DFT results

HISS predicts that Hf2Al2NbN5 (space group R-3m, No. 166) has a DOS within ~0.2 eV of EF of 0.116 states/eV per atom.
DFT-r2SCAN gives YGeTaO6 (space group P312, No. 149) a formation energy from the elements of -2.96 eV per atom.
DFT-r2SCAN gives Hf3Pt2FeAl3 (space group P-62m, No. 189) a degree of spin polarisation around EF of -21.58 % and a largest single-site spin moment (m_max) of 1.562 μ_B.
DFT-r2SCAN predicts that Ti4W5 (space group P-3m1, No. 164) has a volume per atom of 16.0 Å^3/atom.
SevenNet-l3i5 (machine-learned potential) gives Au2InSb (space group P4/mmm, No. 123) a bulk modulus of 74 GPa.
SOGGA11 gives Ni6Au2SnPb11 (space group Pm) a DOS within ~0.4 eV of EF of 0.498 states/eV per atom.
HSE06+D3(BJ) predicts that C36H32O4 (space group P-1, No. 2) (pressure: 3 GPa) has a theoretical band gap of 4.13 eV.
MGGAC gives Au2AlInS4 (space group P222_1, No. 17) a CBM effective mass of 0.29 mₑ.